Calculated properties

When the surface step Al(CH₃)₃* + RuF₅* → Al(CH₃)₃F* + RuF₄* on the Al/Ru-terminated (110) face of RuAl is calculated with RPBE//rev-vdW-DF2 (remark: only an estimate, as no saddle converged), the activation energy E_a (reference: reactants adsorbed separately) is 1.02 eV.
We ran ωB97M-V/SMD//B3LYP-D4 on the splitting of the germanium model compound GeH₂(GeH₃)-GeH₃ at the Ge-Ge bond by the HF₂⁻ anion in water (4 further explicit waters, etchant at 1 mol/L, direct path with no adduct) (remark: this method missed its lab check; the change with temperature is unreliable; rough, as its top isn't a saddle; ωB97M-V's barriers for Ge and SiGe are far above those from measured etch rates) and found that its overall free-energy barrier ΔG‡ (80 °C, largest climb from the reactants or any earlier minimum) is 151.7 kJ mol⁻¹ and its log10 of the pseudo-first-order Eyring rate constant per bond in s⁻¹ at 80 °C and 1 mol/L etchant is -9.6.
When a Si-on-Y substitution in bixbyite O₃Y₂ (charge 0, spin 1/2, on the Y site with 6 O at a mean 2.28 Å, about C1 symmetry, nucleus: Y with 6 O at 2.22 to 2.75 Å, 3.9 Å from the atom with the most spin) is calculated with DD-PBE0 on HSE06 geometries (remark: hardly checked against measurements for such a metal; this charge is never the stable one; the orbital term is left out, and may be large; the isotropic part lacks core polarization), the ⁸⁹Y isotropic hyperfine coupling constant is -68.2 MHz and the ⁸⁹Y dipolar hyperfine coupling constant T (A∥ = A_iso + 2T) is -5.28 MHz.
When the F-H pair (F_O–Hᵢ) in zircon-type HfO₄Si (charge -1, spin 1/2, about C1 symmetry, nucleus: Si with 1 H at 1.47 Å, 3 O at 1.65 to 1.67 Å and 1 F at 1.98 Å, 3.59 Å from the atom with the most spin) is calculated with DD-PBE0 on HSE06 geometries (remark: this charge is never the stable one; the isotropic part lacks core polarization), the ²⁹Si isotropic hf coupling (A_xx + A_yy + A_zz)/3 is -121 MHz and the anisotropic ²⁹Si hyperfine constant b (A∥ = a + 2b) is -3.04 MHz.
When a Ga atom (bonded to 5 O; 3.57 Å from the defect) at an O vacancy with one H 2.8 Å away (charge -1; as H on metal; the missing O was bonded to 3 Ga; the metals nearest to the vacant site are Ga at 1.5 Å, Ga at 1.7 Å, Ga at 2.2 Å, Ga at 3.2 Å and Ga at 3.3 Å) in amorphous indium gallium oxide with an atomic In:Ga ratio of 1:5 is calculated with HSE06 on r2SCAN geometries (remark: such values missed their lab check; a learned potential made the glass; metals trap two of the electrons, and in HSE06 such forms are almost never as stable as charge +1), the C_Q(⁷¹Ga) is -21.9 MHz.
We ran HSE06 on r2SCAN geometries on a recoiling O atom in Si2N2O (sinoite structure, axes c < b < a, bonded to 2 Si, 200-atom cell at 0 K, kicked along [-0.15 1 0.99], 64° from pointing at a bonded neighbour, on a line that passes 0.7 Å from the O atom 3.3 Å ahead, one trajectory after a recoil of 15.7 eV) (remark: not checked against measurements) and found that its maximum potential energy along the trajectory relative to the perfect crystal is 13.75 eV.
We ran DFT-HSE06 on the S-Sb pair (S_Si–Sb_Si) in Si (charge 0, spin 1/2, about C3v symmetry, nucleus: Sb with 3 Si at 2.54 Å, part of the defect, 3.87 Å from the atom with the most spin) (remark: the cell is far too small for this state) and found that its ¹²¹Sb NQCC is 244 MHz, its EFG asymmetry parameter η is 0.00, its spin-up minus spin-down electron count in the atom's Voronoi cell is 0.007 electrons, its s-orbital spin population in the atom's PAW sphere is 0.006 electrons, its spin-up minus spin-down p occupation in the atom's PAW sphere is -0.001 electrons and its N_d↑ − N_d↓ in the atom's PAW sphere is 0.001 electrons.
We ran harmonic transition-state theory on r2SCAN+rVV10//rev-vdW-DF2 on the elementary step SiH₃N(CH₃)₂* → N(CH₃)₂* + SiH₃* over (Ni,Si)-terminated NiSi(010) indexed with b < a < c (remark: the same calculation in rev-vdW-DF2 missed its lab check on barriers) and found that its log10 of the forward rate coefficient in s⁻¹ at 200 °C is 9.2, its log10 of the forward rate coefficient in s⁻¹ at 300 °C is 10.1, its log10 of the forward rate coefficient in s⁻¹ at 400 °C is 10.7 and its base-10 logarithm of the reactive sticking coefficient at 300 °C is 0.0.
When the recoil ejection of OH from the surface of α-cristobalite SiO₂(101) bearing 4.9 F per nm², subsequently dosed with 0.6 HF per nm² (kick along the outward normal to the group OH as a whole, which has 1 O-Si bond to the surface and whose O lies 0.61 Å below the highest atom, 1.63 nm² cell at 0 K, one trajectory after a recoil of 8.219 eV) is calculated with r2SCAN molecular dynamics, the normal kinetic energy of OH at 5.74 fs is 6.76 eV, the normal kinetic energy of OH at 12.31 fs is 4.38 eV, the normal kinetic energy of OH at 20.28 fs is 2.43 eV, the normal kinetic energy of OH at 31.49 fs is 1.15 eV, the normal kinetic energy of OH at 47.81 fs is 0.55 eV and the normal kinetic energy of OH at 70.31 fs is 0.37 eV.
When an In atom (bonded to 4 O; 3.61 Å from the defect) at an O vacancy holding one H (charge +1; as H on metal; the missing O was bonded to 3 In and 1 Zn; nearest metals In at 2.1 Å, In at 2.2 Å, In at 2.5 Å, Zn at 2.7 Å and In at 3.6 Å) in amorphous indium zinc oxide with an atomic In:Zn ratio of 2:1 is calculated with LAK on r2SCAN geometries (remark: such values missed their lab check, which had only other elements; a learned potential made the glass; includes a lasting rearrangement of the glass; the sign means little, as η is near 1), the ¹¹⁵In nuclear quadrupole coupling constant (C_Q) is -251 MHz.
We ran DFT-r2SCAN on the Ca-Mn pair (Ca_Ga–Mn_Ga) in GaN (net spin 2 μB at charge +1 and 3 μB at charge 0) and found that its generalized coordinate change ΔQ, charge states +1/0 is 1.34 amu^½ Å and its largest atom displacement on changing charge state, +1/0 is 0.13 angstrom.
When the V_Ru–B complex in O₂Ru [P4₂/mnm] (B next to 3 O) is calculated with DFT-r2SCAN (remark: run without spin, though r2SCAN would give the crystal moments; rough, from a coarse k-mesh), the Ω_rel is -1.4 Å3.